formula & space group & system & functional & remark & result \\
\hline
4H-carborundum & - & Co on the Si site (Co_Si), 4H polytype, charge -1, spin 2, on the hexagonal site of Si, about Cs symmetry, nucleus: C with 3 Si at 1.84 to 1.85 Å and 1 Co at 2.00 Å, 2.0 Å from the atom with the most spin & PBEsol on HSE06 geometries & the ground state is unsure; not a gapped ground state in this method & A_iso(¹³C) 7.81 MHz; ¹³C anisotropic hyperfine parameter b (A∥ = a + 2b) 3.40 MHz; atomic spin population (Voronoi partitioning) 0.195 electrons \\
amorphous SiO2 with 4.1 OH per nm² & - & reaction [C2H3O2]* + Ru(cymene)(chd) → [C2H3O2]Ru(cymene)* + chd (Ru(cymene)(chd) = (1,3-cyclohexadiene)(p-cymene)ruthenium) at a full inhibitor layer of acetic acid (bound by AcOH + OH* → C2H3O2* + H2O; 3.4 per nm²), less one molecule per cell,, 1.45 nm² cell, gas at 10 Pa & transition-state theory on optB88-vdW//r2SCAN+rVV10 & not checked against measurements; from a constrained structure, not a true saddle; one patch of a glass that a learned potential made; the slab has a lower form; the true top may be higher; with estimated vibrations & base-10 logarithm of the unimolecular rate constant from the adsorbed state in s⁻¹ at 250 °C -15.7 \\
amorphous In-Ga-Zn oxide (In:Ga:Zn = 1:3:6) & - & Zn atom (bonded to 4 O; 3.84 Å from the defect) (the lower in coupling of 2 such) at an O vacancy holding one H (charge -1; as H on metal; the missing O was bonded to 2 Ga and 1 Zn; nearest metals Ga at 1.8 Å, Zn at 2.0 Å, Ga at 2.4 Å, Zn at 2.5 Å and Zn at 3.1 Å) & LAK on r2SCAN geometries & such values missed their lab check; a learned potential made the glass; it may ionize in a larger cell; metals trap two of the electrons, and in HSE06 such forms are almost never as stable as charge +1 & ⁶⁷Zn quadrupolar coupling constant C_Q -17.7 MHz \\
Mg–Sb pair (neutral atoms, isolated) & - & lowest electronic state found, classical scattering by the repulsive part of the potential, by centre-of-mass energy & scalar-relativistic MP2 & not checked against measurements; less sure, as one determinant describes the pair poorly; the basis may hold a barely bound electron too tightly & σm at 3000 eV 0.538 Å² \\
gaseous WF3Cl3⁻ & - & doublet, anion of: trichlorotrifluorotungsten & ωB97X-D3(BJ) & - & center-to-ligand d_min(W–F) 1.852 Å; center-to-ligand d_max(W–F) 1.909 Å; tungsten–chlorine distance (centre to ligand) 2.354 Å; smallest angle between two W–Cl bonds at the same W atom 91 degrees; largest Cl–W–Cl bond angle 178 degrees; smallest chlorine–tungsten–fluorine angle 89 degrees \\
Ru2Al3 & I4/mmm & disorder due to antisite defects, long-range order parameter 0.90, where 1 is ordered and 0 random & PBEsol & - & closest Ru···Ru contact 2.56 Å; closest Ru···Al contact 2.36 Å; closest Al···Al contact 2.58 Å \\
RuOF2⁺ → F⁺ + RuOF in the gas phase & - & - & ωB97M-V//ωB97X-D3(BJ) & not checked against measurements; a ground state's spin is unsure & dissociation energy at 0 K 10.69 eV \\
Nb5Te4 & I4/m & r2SCAN structure & LAK + Boltzmann transport with a constant relaxation time & the same calculation in r2SCAN missed its lab check on Hall coefficients for a constant mean free path; the mean Hall coefficient's sign depends on the scattering that is assumed & ordinary Hall coefficient R0 at 295 K in a weak field parallel to a (negative for electron-like carriers) -2.05 ×10⁻¹⁰ m³/C; low-field ordinary Hall coeff. (295 K, B ∥ c, n-type negative) -4.95 ×10⁻¹⁰ m³/C; 295 K ordinary Hall coeff. (low field, avg. over directions, − for electrons, + for holes) -3.02 ×10⁻¹⁰ m³/C \\
glassy InGaZnO4 & - & O atom (bonded to 1 In, 1 Ga and 2 Zn; 2.70 Å from the defect) at interstitial H (charge -1; as H on metal; nearest metals Zn at 1.7 Å, Ga at 1.7 Å, Zn at 2.7 Å, Ga at 3.2 Å and Ga at 3.2 Å) & r2SCAN & such values missed their lab check; a learned potential made the glass; usually not the lowest form at this charge & ¹⁷O quadrupolar coupling constant C_Q 1.27 MHz; electric field gradient asymmetry parameter 0.33 \\
interstitial Cu at the (10-12) twin boundary in WC-type TaN & - & one solute atom per 0.69 nm² & r2SCAN & not checked against measurements & ΔE_seg for the preferred segregation site, vs an interstitial site in bulk TaN (<0 = bound) -5.35 eV \\
amorphous indium gallium zinc oxide with an atomic ratio of In:Ga:Zn = 4:2:3 & - & O atom (neighbours Ga at 1.81 Å (which has 4 O), Zn at 1.92 Å (4 O), In at 2.23 Å (5 O); 3.45 Å from the defect) at an O vacancy (charge 0; the missing O was bonded to 2 In and 2 Zn; nearest metals In at 1.7 Å, In at 2.2 Å, Zn at 2.2 Å, Zn at 2.6 Å and In at 3.4 Å), 1 eV broadening, energy scale calibrated to ZnO's measured peak & LAK with a full core hole on r2SCAN geometries & such values missed their lab check; a learned potential made the glass & O K-edge absorption threshold (taken at a cross-section of 0.25 Mb) 531.66 eV; center of gravity of the O K-edge absorption from 528 to 548 eV 538.48 eV; 1st peak energy in O K-XANES (of 3 peaks) 535.8 eV; position of the 2nd of 3 oxygen K-edge absorption peaks 543.0 eV; oxygen K-edge NEXAFS peak position (3rd peak out of 3) 545.9 eV \\
fluorinated m-HfO2(-111) at a coverage of 18.3 F atoms nm⁻² & - & I atom (bonded to Hf of the surface) of reacted HfI4 (split into HfI3 (on F) and I (on Hf)), coverage 0.76 per nm² & r2SCAN ΔSCF on r2SCAN+rVV10 geometries & not checked against measurements; the surface is metastable, as it has a lower form; other products may be lower & I 3d5/2 XPS chemical shift referenced to the I atom bonded to Hf in the free HfI4 molecule -1.13 eV; initial-state part of BE(I 3d5/2) − BE(3d5/2 of Hf-bonded I in HfI4 gas) -0.14 eV; I 3d5/2 core-level shift minus its initial-state part, relative to I bonded to Hf in gas-phase HfI4 -0.99 eV \\
carbon-doped oxide (SiCOH) with two CH3 for every three Si (amorphous Si27C18O45H54 model) & - & one Kr atom, at one cell's lowest site, centred 2.77 Å from the nearest atom of the undisturbed glass, closest contact Kr to H 2.90 Å & PBE0-D3(BJ) on r2SCAN+rVV10 geometries & not checked against measurements; the glass is a bond-switching model & E_sol (vs. free gas, < 0 if bound) -0.24 eV \\
CoAl-on-CoAl(110) ALD (thermal, Al/Co-terminated starting surface, Co(CO)3(NO) → Al(N(CH3)2)3 → H2) & - & doses: 10 Pa for 2 s then 100 Pa for 10 s then 100 Pa for 10 s, with 5 s purges & a mean-field microkinetic model on RPBE//rev-vdW-DF2 (worse than guessing on published processes) & this model missed its lab check; growth from the precursor alone may be false; the model has no sink for the precursor's carbon, so any that stays limits growth; saturation is unsure, as dense layers rebuild the surface; self-limited growth, off the film's composition, with solid AlN favoured; not yet steady & net GPC (Al, 100 °C) 0.00 atoms/nm²; net GPC (Co, 100 °C) 0.40 atoms/nm²; net GPC (Al, 200 °C) 0.00 atoms/nm²; net GPC (Co, 200 °C) 0.47 atoms/nm²; net GPC (Al, 300 °C) 0.00 atoms/nm²; net GPC (Co, 300 °C) 0.56 atoms/nm² \\
clean tungsten (110) surface & - & (cyclopentadienyl)tris(dimethylamido)hafnium adsorbed on a full inhibitor layer of butanethiol (bound by BuSH → C4H9* + S* + ½ H2; 2.7 per nm²), 1.48 nm² cell & optB88-vdW//r2SCAN+rVV10 & not checked against measurements & adsorption energy for molecular (undissociated) adsorption, negative if favourable -1.14 eV \\
reaction of [TaO(OH)3(H2O)2] with H⁺ and Br⁻ in water to give [TaBr(OH)4(H2O)] and H2O & - & - & PBE0-D3(BJ)/SMD//B3LYP-D4 with no outer waters and a literature proton hydration energy & not checked against measurements, and ωB97M-V/SMD's mean absolute error on binding constants is 8.1 log units & decimal logarithm of the equilibrium constant K at 25 °C 6.9 \\